Simulation summary

When a (110) slab of niobium rhodium antimonide (NbRhSb) [F4̄3m, cubic] (slab thickness = 4.3 Å) is calculated with DFT (r2SCAN), the ⟨dNN⟩ is 2.507 Å, the film thickness (nucleus to nucleus) is 2.664 Å and the minimum nearest-neighbour distance is 2.424 Å.

We ran DFT (r2SCAN) on the (10-10) surface of MgY4Zn2Al [R-3m] (4.4 Å film) and found that its E_surf is 1.18 J m-2.

We ran DFT (r2SCAN) on Ge₂Si₇C₃ [Cm, monoclinic] and found that its ΔHf is 0.25 eV atom⁻¹.

We ran optPBE-vdW on ordered W₀.₈₇₅Mo₀.₁₂₅N [P2, monoclinic] and found that its average DOS within approximately ±0.4 eV of the Fermi level is 0.522 states/eV per atom.

We ran PET-OMat-S (machine-learned potential) on the neutral germanium self-interstitial in lanthanum cobalt iridium germanide (LaCoIrGe₂) [I4̄m2, tetragonal] (25-atom simulation cell, with respect to the elemental phases) and found that its energy of formation is 2.82 eV.

We ran r²SCAN+rVV10 on a 2D form of copper chromium selenide (Cu₂CrSe₄) [I4̄2m, tetragonal] (2-layer) and found that its computed minimum direct band gap is 0.599 eV.

We ran DFT-PBEsol on scandium selenide (ScSe) [P6₃/mmc, hexagonal] and found that its ΔHf is -1.69 eV atom⁻¹.

When a 2D form of zirconium vanadium telluride (ZrV₂Te₆) [C2/m, monoclinic] (2-layer) is calculated with MS0 (remark: doubtful: the cells may differ in a second way, such as a distortion that only some of them made, so their differences needn't come from the stated change), the average DOS within approximately ±0.2 eV of the Fermi level is 0.429 states/eV per atom, the spin polarization near EF is 55.03 % and the maximum local spin moment is 1.664 Bohr magnetons.

When Au substituting for Pt (next to 8 Pt and 4 Sc) in ScPt5Pd2 [C2/m] (1 in 20) is calculated with PET-OMat-S (machine-learned potential), the ΔE_sub is 0.56 eV.

We ran MACE-MPA-0 (machine-learned potential) on ZrNbFe2P2 [Pmn21] and found that its compression modulus is 244 GPa.

When Te substituting for Cl (site 2 of 2) in InClBr2 [P1] (1 in 8) is calculated with DFT (LDA), the total spin magnetic moment of the cell is 1 Bohr magnetons and the maximum local spin moment is 0.902 Bohr magnetons.

We ran DFT (r2SCAN) on a (100) slab of titanium vanadium silicide (Ti₂VSi₂) [P4/mbm, tetragonal] (slab thickness = 9.6 Å) and found that its average DOS within approximately ±0.2 eV of the Fermi level is 0.557 states/eV per atom, its spin polarization near EF is -14.74 % and its maximum local spin moment is 1.981 Bohr magnetons.

We ran HSEsol on Nb₂MoSe₂Te₄ [P3m1, trigonal] and found that its average DOS within approximately ±0.4 eV of the Fermi level is 0.487 states/eV per atom.

We ran hybrid DFT (HSE06) on a (0001) surface slab of titanium bismuth nitride (Ti₆Bi₂N) (~14 Å thick, indexed on the ordered crystal's axes) and found that its average DOS within approximately ±0.2 eV of the Fermi level is 0.768 states/eV per atom.

We ran vdW-DF-cx on a neutral missing tin atom (site 2 of 6) in ordered Sn₀.₃₇₅Ge₀.₄₃₇₅Si₀.₁₈₇₅ [Pm, monoclinic] (32-atom simulation cell, with respect to the elemental phases) (remark: doubtful: it includes the strain energy of another functional's geometry) and found that its energy of formation is 1.12 eV.

When the Th-Zn compound ThZn₄ [I4/mmm, tetragonal] is calculated with hybrid DFT (HSE06), the average DOS within approximately ±0.2 eV of the Fermi level is 0.374 states/eV per atom.

When ordered Sn₀.₅Si₀.₅C₃ [I4̄, tetragonal] is calculated with GFN1-xTB (tight binding), the speed of sound (shear waves, polycrystal) is 5.623 km s⁻¹ and the Debye temperature derived from elastic moduli is 913.1 K.

We ran DFT (r2SCAN) on a (112̄0) slab of hafnium cobalt nickel silicide (Hf₃Co₂NiSi₃) [P3m1, trigonal] (slab thickness = 5.9 Å) and found that its average DOS within approximately ±0.2 eV of the Fermi level is 0.830 states/eV per atom.

We ran hybrid DFT (HSE06) on a neutral missing niobium atom (next to 4 Ge, 2 Nb, 4 Si and 2 Ti) in ordered TiNbSi₁.₂₅Ge₀.₇₅ [Pm, monoclinic] (32-site supercell) and found that its average DOS within approximately ±0.4 eV of the Fermi level is 0.447 states/eV per atom.

We ran DFT (r2SCAN) on NaSr2InBr6 [R3] and found that its a is 7.831 Å and its unit cell dimension c is 20.67 Å.

When a (0001) slab of Ta-Sn compound TaSn₂ [P6₂22, hexagonal] (slab thickness = 4.9 Å) is calculated with DFT (r2SCAN), the E_surf is 1.16 J m-2.

We ran DFT-PBEsol on the (10-11) surface of Co3Ge2 [R-3m] (4.2 Å film) and found that its E_surf is 1.74 J m-2.

When iron substituting for manganese in manganese aluminum boride (Mn₂AlB₂) [P4/mbm, tetragonal] (1 out of 12) is calculated with DFT (r2SCAN) (remark: doubtful: it includes the strain energy of another functional's geometry), the ΔE_sub is 0.14 eV.

When a 2D form of GeO [Pca2₁, orthorhombic] (2-layer) is calculated with DFT-PBEsol, the computed energy band gap is 2.23 eV.

We ran hybrid DFT (HSE06) on thallium substituting for indium (site 2 of 2) in rubidium indium sulfide (Rb₄In₂S₅) [P1̄, triclinic] (1 out of 8) and found that its computed width of the largest electronic gap close to EF is 2.916 eV and its computed ε(lowest unoccupied) − ε(highest occupied) is 2.916 eV.

We ran HISS on a neutral H interstitial in Cd4FeOSe4 [I-4] (30-atom cell) and found that its total spin magnetic moment of the cell is 11.25 Bohr magnetons and its maximum local spin moment is 3.562 Bohr magnetons.

When antimony substituting for selenium in lead selenide (PbSe₂) [I4/mcm, tetragonal] (1 out of 16) is calculated with DFT (LDA) (remark: doubtful: it includes the strain energy of another functional's geometry), the ΔE_sub is 0.86 eV.

We ran DFT (r2SCAN) on lanthanum substituting for strontium in SrNi₂Si₂N [I4/mmm, tetragonal] (1 out of 5) and found that its a is 3.829 Å, its unit cell dimension c is 11.82 Å, its mean dopant-site bond length (CN = 4) is 2.673 Å and its volume change per atom is 0.049 %.

When a (112̄0) slab of lanthanum nickel titanium oxide (La₂NiTiO₆) [R3̄, rhombohedral] (slab thickness = 8.3 Å) is calculated with PBEsol+DMFT (remark: not the ground state), the maximum dynamically screened moment of a d shell in the paramagnetic state is 1.848 Bohr magnetons and the maximum instantaneous local moment of a d shell is 1.896 Bohr magnetons.

We ran r²SCAN+SOC on neutral antisite tin on the zinc sublattice in barium tin zinc antimonide (BaSnZnSb₂) [Cc, monoclinic] (30-site supercell) and found that its average DOS within approximately ±0.4 eV of the Fermi level is 0.215 states/eV per atom.

We ran TM on YGe₂TaO₈ [I4̄m2, tetragonal] (remark: doubtful: it includes the strain energy of another functional's geometry) and found that its ΔHf is -2.48 eV atom⁻¹.

We ran TM on cobalt substituting for palladium in Pd-Al compound PdAl₂ [Fm3̄m, cubic] (1 out of 8) (remark: doubtful: it includes the strain energy of another functional's geometry) and found that its ΔE_sub is 0.81 eV.